Calculated properties

* a-In–Ga–Zn–O with cation ratio In:Ga:Zn = 1:4:1, Ga atom (with a share of the trapped electrons; neighbours O at 1.88, 1.90 and 1.91 Å; nearest metal Ga at 2.44 Å; 2.62 Å from the defect) at an O vacancy holding one H (charge -1; as H on metal; the missing O was bonded to 1 In, 2 Ga and 1 Zn; nearest metals Ga at 1.7 Å, Zn at 2.1 Å, In at 2.3 Å, Ga at 2.6 Å and Ga at 3.4 Å): LAK ΔSCF on r2SCAN geometries (remark: not checked against measurements; a learned potential made the glass; metals trap two of the electrons, and in HSE06 such forms are almost never as stable as charge +1; includes a lasting rearrangement of the glass; without the cell's charged background, about 0.2 eV higher per unit of positive charge) Ga 2p XPS binding energy shift vs. the mean over Ga atoms in the defect-free film -0.36 eV
* zinc-blende GaAs (F-43m), Sn on Ga's site next to a vacancy of As, charge +1, spin 1/2, about Cs symmetry, nucleus: Sn with 3 As at 2.71 to 2.73 Å, part of the defect, 3.32 Å from the atom with the most spin: PBEsol on HSE06 geometries (remark: this charge is never the stable one) spin-up minus spin-down electron count in the atom's Voronoi cell 0.085 electrons
* otherwise hydrogen-terminated diamond(110), reaction H(g) + NH2* → NH* + H2(g) (abstraction by a radical) at a surface C atom, H bonded to a neighbouring C, A = 1.07 nm² per cell: transition-state theory on r2SCAN+rVV10 (remark: this method missed its lab check on barriers) log₁₀ of the rate of crossing the barrier from the gas, per free site, in s⁻¹, at p = 1 Torr and T = 700 °C 5.2, log₁₀ of the rate of crossing the barrier from the gas, per free site, in s⁻¹, at p = 1 Torr and T = 900 °C 5.1, log₁₀ of the rate of crossing the barrier from the gas, per free site, in s⁻¹, at p = 1 Torr and T = 1100 °C 5.0
* O interstitial in 4:1:1 (In:Ga:Zn) amorphous In-Ga-Zn oxide, at a site where it rests at charge 0 as a peroxide ion, with O bonded to Zn at 2.08 Å, In at 2.16 Å, and O bonded to In at 2.18 Å, In at 2.31 Å, Zn at 2.36 Å, Fermi level at the conduction band minimum, against ½O2: HISS (remark: a learned potential made the glass; not checked against measurements, and a related check on crystals missed; one site in one model) E_form, charge state -2 -1.40 eV
* rutile TiO2 with 2 La for Ti and 1 O vacancy in 16 formula units, lowest arrangement found, stress-free, space group P1, the ideal rutile cell's axes a ≤ b: DFT-PBEsol (remark: not checked against measurements; the rutile cell is partly reconstructed; the rutile cell can't hold a distortion that may lower it; undoped rutile TiO2 comes out much too soft; includes local shifts around the defects) average polar displacement of Ti along a 0.013 Å, b component of the average Ti polar displacement 0.027 Å
* NH₄⁺-assisted cleavage by F⁻ of the Si–N bond in a Si(CH₂SiH₃)(OH)₂-NHSiH₃ cluster representing SiCN in water, reactants plus 3 explicit H2O, preformed etchant complex conc. 1 M, associative mechanism: ωB97M-V/SMD//B3LYP-D4 (remark: this method missed its lab check; the change with temperature is unreliable; ωB97M-V's Si-N barriers are far below those from measured etch rates) free energy of activation ΔG_act (80 °C, max. rise from reactants or any prior minimum) 62.6 kJ mol⁻¹, log₁₀(k_TST/s⁻¹) per bond (80 °C, [preassociated etchant] = 1 M) 3.6
* α-cristobalite SiO₂(101) with a single-silanol density of 4.9 nm⁻², band of the rock of CH3 bonded to N (mixed with the bend of OH bonded to Si; the higher in wavenumber of 2 such; one mode per cell) at the reacting site after the step O-HfCl3* + MeNH2 → O-HfCl2(NHMe)* + HCl (earlier: HfCl4 binds at O-H and loses Cl as HCl), A_cell = 1.6 nm²: r2SCAN+rVV10 (remark: such values missed their lab check in r2SCAN+rVV10; the product may have lower forms) harmonic frequency 1122 cm^-1
* a-In–Ga–Zn–O with cation ratio In:Ga:Zn = 2:3:1, Zn atom (bonded to 4 O; 2.16 Å from the defect) at an O vacancy (charge +2; the missing O was bonded to 2 Ga and 1 Zn; nearest metals Zn at 2.2 Å, In at 2.5 Å, Ga at 2.7 Å, Ga at 3.0 Å and Zn at 3.2 Å): LAK on r2SCAN geometries (remark: such values missed their lab check; a learned potential made the glass) ⁶⁷Zn NQCC (C_Q) 26.3 MHz
* H transfer to the surface, SiH₂OC(CH₃)(CHC(CH₃)(O))* → SiHOC(CH₃)(CHC(CH₃)(O))* + H*, on Ir(100): rev-vdW-DF2 (remark: the saddle is mainly another motion than the bond's breaking) d(Si–H) at the transition state for the bond being cleaved 1.52 Å, ν‡ (magnitude of the imaginary frequency, fixed slab) 209 cm^-1, Bader charge on the adsorbate in the transition state (net) 0.02 e, change in forward activation energy on including zero-point energy -0.04 eV
* a single Cu adatom on Au(111) under 1.5% of biaxial compression: r2SCAN+rVV10 (remark: not checked against measurements) Ed (hopping, easiest direction) 0.110 eV
* monoclinic hafnium dioxide (P2₁/c), substitutional bromine impurity at the oxygen site, charge +2, spin 1/2, on the O site with 3 Hf at a mean 2.08 Å, about C1 symmetry, nucleus: O with 3 Hf at 2.08 to 2.14 Å, 5.29 Å from the atom with the most spin: DFT-HSE06 (remark: this charge is never the stable one) site-projected net spin of p character (PAW sphere) 0.019 electrons
* AuAl₂ (gold dialuminide) (Fm3̄m), substitutional germanium impurity at the aluminum site: DFT-r2SCAN (remark: not checked against measurements) heat of solution of germanium (references: bulk Ge and bulk Al) 1.01 eV
* OsAl (Pm3̄m), iodine interstitial defect, I on the Al site with the host atom pushed off it, p(I2) = 1 bar, assuming no compound formation: RPBE on rescaled r2SCAN geometries (remark: not checked against measurements; the lowest interstitial has a host atom off its site, which may take a high barrier to reach; the small cell strains the interstitial, raising its energy) log10 of the iodine solubility (atoms per host atom) at 100 °C -142.4, log10 of the iodine solubility (atoms per host atom) at 400 °C -81.0, log10 of the iodine solubility (atoms per host atom) at 800 °C -52.4
* Sn at the (20-21)[1-210] symmetric tilt grain boundary in hcp Ru, substituting for Ru, 1.39 solute atoms per nm²: r2SCAN + Landauer transport (remark: this method missed its lab check on pure metals' clean boundaries; may not be converged) RA_doped − RA_clean 0.103 fΩ m², RA product 0.569 fΩ m², mean electron reflection probability 46.1 %, Landauer–Büttiker conductance per unit area 0.8096 ×10¹⁵ S/m²
* amorphous InGaZnO₄ slab bearing 6.9 OH per square nanometer of surface, band of the bend of OH bonded to two Zn (the lower in wavenumber of 2 such; one mode per cell) at the reacting site after the step O-H* + SiH3(NiPr2) → O-SiH3* + HNiPr2, A_cell = 1.2 nm²: r2SCAN+rVV10 (remark: not checked against measurements; one small patch, and a learned potential made the glass; the product may have lower forms; less sure, as it couples to atoms that were held) integrated IR absorption intensity per cell, polarised along the surface normal 2.7 km/mol
* bare MgO(100) surface, surface Mg atom (bonded to 5 O, and to O of the adsorbate; 0.1 Å above the adsorbate-free surface's top heavy atom; one of 4 alike) beside intact adsorbed Si(OEt)4, at a coverage of 0.71/nm²: HSE06 ΔSCF on r2SCAN+rVV10 geometries (remark: its lab check passed, but had no case like this; its calibration, in a metal, may not carry over) Mg 2p3/2 binding energy (referenced to the vacuum level of the adsorbate-free surface, calibrated to one measured line) 53.80 eV
* (101̄0) surface of GaN with one OH bonded to each outermost gallium atom and one H to each outermost nitrogen atom, etch step *NH + HI(g) → I (on 1 Ga) + *NH-H (HI splitting its H-I bond), 0.99 nm² slab model: RPBE//r2SCAN+rVV10 (remark: not checked against measurements) reaction energy ΔEr (product relative to isolated reactants) 1.75 eV
* HfSiO4 (I41/amd), B on Si's site next to F on O's site, charge +1, spin 1/2, about Cs symmetry, nucleus: O with 1 Si at 1.63 Å and 2 Hf at 2.09 to 2.34 Å, 2.85 Å from the atom with the most spin, mean of 2 alike: DFT-HSE06 (remark: the sign means little, as η is near 1) eQV_zz/h at the ¹⁷O nucleus 2.81 MHz, nuclear quadrupole coupling asymmetry η 0.99
* gaseous SiN, name: silicon mononitride: G0W0@ωB97X-D3(BJ)//ωB97X-D3(BJ) (remark: not checked against measurements) binding energy of occupied level 1, counted from the highest, with levels of like energy grouped 10.3 eV, binding energy of occupied level 2, counted from the highest, with levels of like energy grouped 10.9 eV, binding energy of occupied level 3, counted from the highest, with levels of like energy grouped 11.9 eV, binding energy of occupied level 4, counted from the highest, with levels of like energy grouped 13.6 eV, binding energy of occupied level 5, counted from the highest, with levels of like energy grouped 14.7 eV, binding energy of occupied level 6, counted from the highest, with levels of like energy grouped 23.2 eV
* 4H-carborundum, defect pair of a substitutional boron impurity at the carbon site and a substitutional phosphorus impurity at the silicon site, 4H polytype, charge +1, spin 1/2, on the quasi-cubic site of C and the quasi-cubic site of Si, about C1 symmetry, nucleus: C with 4 Si at 1.89 to 1.91 Å, 3.07 Å from the atom with the most spin, mean of 2 alike: r2SCAN on HSE06 geometries spin-up minus spin-down electron count in the atom's Voronoi cell 0.097 electrons
* bare α-Al2O3(0001), C atom (in C11H10Co2O5; bonded to O and Co; one of 5 alike) of the adsorbed product of the step CCTBA → CO* + C11H10Co2O5* (CCTBA dissociates at its Co-C bond), coverage 0.73 per nm²: r2SCAN on r2SCAN+rVV10 geometries (remark: the product may have lower forms) Bader effective charge of carbon in the ground state 0.89 e, range of initial-state C 1s core-level shifts among like atoms (max − min) 0.28 eV
* clean InAs(001)-β2(2×4), reaction Si2H6(g) → SiH3* + SiH3* (dissociative adsorption; SiH3 goes to the In atom and SiH3 to the As atom) at a threefold atom at the trench's edge and the dimer atom that it bears (bare In and bare As), lateral cell area of 2.96 nm²: transition-state theory on HSE06-D3(BJ)//r2SCAN+rVV10 (remark: r2SCAN+rVV10 missed its lab check on barriers) log₁₀ of the rate of crossing the barrier from the gas, per free site, in s⁻¹, at p = 1 Torr and T = 400 °C -4.2, log₁₀ of the rate of crossing the barrier from the gas, per free site, in s⁻¹, at p = 1 Torr and T = 550 °C -3.1, log₁₀ of the rate of crossing the barrier from the gas, per free site, in s⁻¹, at p = 1 Torr and T = 700 °C -2.3, log10 of the rate coefficient in s⁻¹ for crossing the barrier out of the adsorbed state at 400 °C 0.8, log10 of the rate coefficient in s⁻¹ for crossing the barrier out of the adsorbed state at 550 °C 2.8, log10 of the rate coefficient in s⁻¹ for crossing the barrier out of the adsorbed state at 700 °C 4.2
* bare Si0.5Ge0.5(100), with buckled dimers (p(2×2)), C atom (bonded to 3 H and C; one of 2 alike) of intact adsorbed ZnEt2, coverage 0.82 per nm²: HSE06 ΔSCF on r2SCAN+rVV10 geometries (remark: its lab check passed, but had no case like this; one random arrangement of the alloy; at best metastable, as a reacted form is lower) C 1s binding energy (referenced to the vacuum level of the adsorbate-free surface, calibrated to one measured line) 288.94 eV
* amorphous Al₂O₃ film on amorphous SiO₂, Si atom (bonded to 1 H at 1.46 Å and 3 O at 1.59 to 1.69 Å; bonded to the added H; 0.1 Å into the amorphous Al2O3 from the interface) at an O vacancy with added 2 H (charge +2; 0.4 Å into the amorphous Al2O3 from the interface) in a stack: HSE06 ΔSCF (remark: atoms' shifts narrowly missed their lab check; one small model of the interface; includes a wider rearrangement of the stack; the frozen core made Si's shifts 12% too large in test molecules) Si 2p core-level shift relative to the same atom in the defect-free structure 1.19 eV